Calculations on Ag₂In₃ (space group P3̄m1) with G₀W₀@r2SCAN yield a G0W0 quasiparticle lifetime of electrons 2 eV above the Fermi level of 13.4 fs, a λ_IMFP of electrons at an energy of 2 eV (G0W0) of 16.7 nm, a λ_IMFP of electrons at an energy of 5 eV (G0W0) of 3.5 nm, a τ_h at 2 eV (G₀W₀) of 10.2 fs and a hole λ_inel (2 eV, G₀W₀) of 10.9 nm. Calculations on ordered AgCd₀.₅Zn₀.₅ (space group P4/mmm) with G₀W₀@r2SCAN yield a G0W0 quasiparticle lifetime of electrons 2 eV above the Fermi level of 20.0 fs, a λ_IMFP of electrons at an energy of 2 eV (G0W0) of 22.8 nm, a λ_IMFP of electrons at an energy of 5 eV (G0W0) of 5.18 nm, a τ_h at 2 eV (G₀W₀) of 11.8 fs and a hole λ_inel (2 eV, G₀W₀) of 14.3 nm. Calculations on YVB4 (space group Pbam) with G₀W₀@r2SCAN yield a G0W0 quasiparticle lifetime of electrons 2 eV above the Fermi level of 4.9 fs, a λ_IMFP of electrons at an energy of 2 eV (G0W0) of 1.2 nm, a λ_IMFP of electrons at an energy of 5 eV (G0W0) of 0.7 nm, a τ_h at 2 eV (G₀W₀) of 7.4 fs and a hole λ_inel (2 eV, G₀W₀) of 1.7 nm. With G₀W₀@r2SCAN, we obtain for CuZnGa₄ (space group I4/mcm) a G0W0 quasiparticle lifetime of electrons 2 eV above the Fermi level of 16.2 fs, a λ_IMFP of electrons at an energy of 2 eV (G0W0) of 16.7 nm, a λ_IMFP of electrons at an energy of 5 eV (G0W0) of 3.42 nm, a τ_h at 2 eV (G₀W₀) of 13.0 fs and a hole λ_inel (2 eV, G₀W₀) of 10.5 nm. With G₀W₀@r2SCAN, we obtain for BiPtTe (space group P2₁3) a G0W0 quasiparticle lifetime of electrons 2 eV above the Fermi level of 8.7 fs, a λ_IMFP of electrons at an energy of 2 eV (G0W0) of 3.3 nm, a λ_IMFP of electrons at an energy of 5 eV (G0W0) of 1.3 nm, a τ_h at 2 eV (G₀W₀) of 10.9 fs and a hole λ_inel (2 eV, G₀W₀) of 2.92 nm. With G₀W₀@r2SCAN, we obtain for TlMo3S3 (space group P63/m) a G0W0 quasiparticle lifetime of electrons 2 eV above the Fermi level of 28.3 fs, a λ_IMFP of electrons at an energy of 2 eV (G0W0) of 7.0 nm and a λ_IMFP of electrons at an energy of 5 eV (G0W0) of 0.9 nm. With G₀W₀@r2SCAN, we obtain for Hf₂Pd (space group I4/mmm) a G0W0 quasiparticle lifetime of electrons 2 eV above the Fermi level of 7.4 fs, a λ_IMFP of electrons at an energy of 2 eV (G0W0) of 2.4 nm, a λ_IMFP of electrons at an energy of 5 eV (G0W0) of 0.7 nm, a τ_h at 2 eV (G₀W₀) of 3.2 fs and a hole λ_inel (2 eV, G₀W₀) of 1.5 nm. With G₀W₀@r2SCAN, we obtain for CuCo2S4 (space group Fd-3m) a G0W0 quasiparticle lifetime of electrons 2 eV above the Fermi level of 4.1 fs, a λ_IMFP of electrons at an energy of 2 eV (G0W0) of 1.1 nm, a λ_IMFP of electrons at an energy of 5 eV (G0W0) of 2.73 nm, a τ_h at 2 eV (G₀W₀) of 2.5 fs and a hole λ_inel (2 eV, G₀W₀) of 0.4 nm.